DFT results

Formula & Space group & Case & Method & Remark & Result \\
\hline
Ti4AlC2S & P-6m2 & (11-20)-oriented surface, 7.8 Å thick & HISS & - & average DOS within approximately ±0.2 eV of the Fermi level 0.325 states/eV per atom \\
Ga3PAs2 & C2221 & (110)-oriented surface, 10.6 Å thick & HISS+SOC & - & calculated minimum direct band gap 1.844 eV \\
IrAgBi2O8 & P2/m & Se substituting for Bi, 1 in 4 & r2SCAN & - & average DOS within approximately ±0.4 eV of the Fermi level 0.479 states/eV per atom \\
Sc5AlN6 & Pmmm & point defect V_Sc⁰ (site 1 of 3), supercell of 48 atoms & HSE06 & - & calculated occupied-unoccupied gap 0.000 eV \\
Al5Ga3P4As4 & Cm & - & PBEsol & - & reciprocal of the direction-averaged inverse hole effective mass 0.312 m0; Hill-averaged shear modulus GH 40.91 GPa; Young's modulus (Voigt–Reuss–Hill average) 103.0 GPa; maximum zone-centre phonon frequency ω_max of the modelled cell 420.1 1/cm; energy relative to the composition-weighted average of Ga2PAs and Al2PAs in their P21/m forms -8.412 meV atom⁻¹; Poisson's ratio νH in the Hill approximation 0.259 \\
NbVAu & Cmmm & - & PBEsol & - & K0 197 GPa \\
Ti2MnF9 & P-3m1 & point defect Zr_Ti, Zr doping level: 16.7% & r2SCAN & - & net spin magnetic moment per cell 18 μB; largest local spin magnetic moment μ_spin 4.358 μB \\
ordered Mg0.25Cd1.75Si & P-43m & - & HSE06 & - & average DOS within approximately ±0.4 eV of the Fermi level 0.135 states/eV per atom \\
K2AlF6 & - & thin film exposing the (10-10) face, ~10 Å thick, indexed on the ordered crystal's axes, outermost K replaced by Rb & TM & - & average DOS within approximately ±0.2 eV of the Fermi level 1.497 states/eV per atom \\
MnP-type palladium monosilicide & - & (110)-oriented surface, 7.3 Å thick & rev-vdW-DF2 & doubtful: it includes the strain energy of another functional's geometry & specific surface energy 1.7 J/m^2 \\
TiNb5 & Cmmm & - & PBEsol & - & frequency of the lowest Γ-point optical mode (negative values denote imaginary frequencies) 109.0 1/cm \\
InGa3Al8As12 & Cm & - & r2SCAN & doubtful & conduction-band effective mass 0.33 m0 \\